First-principles data

compound, space group, case, functional, remark, result
ε-Cu3Sn, "Pmmn, #59", "+1.6% biaxial strain parallel to (001), zero out-of-plane strain", SevenNet-l3i5 (machine-learned potential), -, lowest optical phonon at the zone centre (negative if imaginary) 70.21 cm⁻¹
Al3GaN4, P-43m, -, HSE06, doubtful: it includes the strain energy of another functional's geometry, energy of mixing from AlN and GaN in the F-43m structure 0.367 meV/atom
Ta2Se3, P21/m, -2% biaxial strain in the (010) plane, r2SCAN, -, "density of states within about 0.2 eV of the Fermi level 0.380 states/eV per atom; energy relative to the unstrained cell 7.795 meV/atom; mean in-plane stress, positive in tension -3.261 GPa"
cubic CuZnGe, "F-43m, #216", -, AM05, -, volume 15.4 Å³ per atom
Fe6AlGaSi4, I4/mmm, -1.5% uniaxial strain along [001], PBEsol, -, volume 10.5 Å³ per atom
cubic NbNiCuIn, "F-43m, #216", cell parameters taken from HfNiCuIn, PET-OMat-S (machine-learned potential), without LO-TO splitting, highest zone-center phonon 168 cm⁻¹
tetragonal CaMg2Pd2, "I4/mmm, #139", -, r2SCAN, -, volume 20.8 Å³ per atom
trigonal NaInS2, "P-3m1, #164", -, PBEsol, -, static dielectric constant 14.0
trigonal Sn2SiS2Se4, "P3m1, #156", under an applied pressure of 2 GPa, rVV10, -, volume 23.0 Å³ per atom
Pb3MgS4, R-3m, -, HSEsol+SOC, -, calculated band gap 0.39 eV
Ag2SnCl6, R-3, -, r2SCAN, doubtful: two programs disagree under PBEsol, electron effective mass 0.79 electron masses
hexagonal ScTiRh, "P-62m, #189", -, r2SCAN, doubtful, resistivity from phonons at 300 K (in the basal plane) 284.7 μΩ cm; resistivity from phonons at 300 K (along c) 92.83 μΩ cm; electron-phonon coupling constant λ 1.231; electrons' mean free path at 300 K 1.071 nm
monoclinic BaSr3Zn4O8, "Pm, #6", -, rigid-ion Morse (force field), -, transverse speed of sound in a polycrystal 2.615 km/s; elastic Debye temperature 358.6 K
tetragonal TaVSi2P2, "P4mm, #99", -, SevenNet-0 (machine-learned potential), -, volume 14.2 Å³ per atom
In2Al2As3Sb, Amm2, -, HSE06, -, calculated smallest direct gap 0.597 eV
MnTeF, P3m1, on the lattice of MnSeF, LDA (VWN), -, density of states within about 0.2 eV of the Fermi level 0.391 states/eV per atom; mean Fermi velocity 4.562 10⁵ m/s; spin polarisation near the Fermi level 43.49 %; largest spin moment on one atom 3.832 μB
tetragonal Cs2RbKH4, "P4/mmm, #123", -, PBEsol, -, mean electronic relative permittivity 3.108; long-wavelength refractive index (mean over directions) 1.763; birefringence (extraordinary less ordinary index) -0.013
Cr3Si-type Mo3Al, -, -, WC, -, density of states within about 0.2 eV of the Fermi level 0.457 states/eV per atom
hexagonal MgCu5, "P-62m, #189", -, r2SCAN, -, "density of states within about 0.2 eV of the Fermi level 0.287 states/eV per atom; Drude plasma energy (mean over directions) 8.101 eV; Drude plasma energy (in the basal plane) 7.589 eV; Drude plasma energy (along c) 9.038 eV; resistivity times mean free path, ρλ (mean over directions) 8.017 10⁻¹⁶ Ω m²; resistivity times mean free path, ρλ (in the basal plane) 8.917 10⁻¹⁶ Ω m²"
tetragonal BaZrPt, "P4/nmm, #129", -, BLYP, -, formation energy -0.88 eV per atom
SiSe2, I-42d, "+3.6% biaxial strain in the (001) plane, other dimensions held", HSE06, -, calculated smallest direct gap 3.561 eV
monoclinic In3GaTeS3, "Pm, #6", -, r2SCAN, -, formation energy -0.59 eV per atom
tetragonal Sr2PtH4, "I4/mmm, #139", -, optB88-vdW, -, elastic Debye temperature 276.5 K
HgPtCl6, C2/m, "+3% uniaxial strain along [001], other dimensions held", rVV10, -, calculated band gap 1.11 eV
tetragonal PtPd, "I41/amd, #141", -, PET-MAD-S 1.6 (machine-learned potential), -, energy relative to the CuPt type structure 19.94 meV/atom
tetragonal TiSiSb, "P4/nmm, #129", -, PBEsol+DMFT, -, calculated band gap 0.00 eV
cubic TaRuBi, "F-43m, #216", -, SCAN+rVV10, -, electron effective mass 0.20 electron masses
monoclinic Ti4MoWC4, "Pm, #6", under biaxial strain of -1.5% in the (001) plane, PET-MAD-S 1.6 (machine-learned potential), -, "energy relative to the unstrained cell 6.897 meV/atom; mean in-plane stress, positive in tension -6.475 GPa"
tetragonal HfTa2Nb3C6, "P4/mmm, #123", -, PBEsol+DMFT, -, largest lasting moment of a d shell in the paramagnet 0.040 μB; largest instantaneous moment of a d shell 1.656 μB; mass enhancement of the quasiparticles 1.035
tetragonal Nb4Rh, "I4/m, #87", -, HSE06, -, density of states within about 0.2 eV of the Fermi level 0.515 states/eV per atom
Cu2HgSiS4, Pc, -, PBEsol, -, lowest optical phonon at the zone centre (negative if imaginary) 37.84 cm⁻¹
Mg2Sc2N2SO, I4/mmm, -, HSE06, -, bulk modulus 156 GPa